Computed values

| Formula | System | Method | Remark | Result |
|---|---|---|---|---|
| AlN(10-10), with one NH2 on each top Al and one H on each top N | band of the Al-N stretch of NH2 bonded to Al (mixed with the motion of the slab's own bonds; 2 modes per cell) at the reacting site before the step N-H* + Hf(NEtMe)4 → N-Hf(NEtMe)3* + HNEtMe, 0.9 nm² cell | GGA-PBEsol | not checked against measurements; rough, from few k-points | IR intensity per cell summed over both in-plane directions 19 km/mol |
| α-cristobalite SiO2(101) with 4.9 NH2 per nm² | band of the scissor of NH2 bonded to Si (3 modes per cell) at the reacting site before the step N-H* + Hf(NEtMe)4 → N-Hf(NEtMe)3* + HNEtMe, 1.6 nm² cell | r²SCAN+rVV10 | not checked against measurements; one of several forms of this termination | IR intensity per cell with the field normal to the surface 89 km/mol |
| a-Si₃N₄ surface (4.3 NH₂ nm⁻², 4.3 NH nm⁻²) | band of the scissor of NH2 bonded to Si (5 modes per cell), cell area 1.2 nm² | rev-vdW-DF2 | not checked against measurements; one small patch, and a learned potential made the glass | IR intensity per cell with the field normal to the surface 110 km/mol |
| clean Si(001)-(2×1) surface | band of the bend of GeH bonded to three Si (2 modes per cell) at the reacting site after the step AsH3(g) → AsH2* + H* (at neighbouring atoms of two dimers in one row (bare Si and bare Ge)), cell area 2.4 nm² | r²SCAN+rVV10 | not checked against measurements; this method's intensities are noisy on Si and Ge, and weak ones by twofold or more; the product may have lower forms | IR intensity per cell with the field normal to the surface 0.0 km/mol |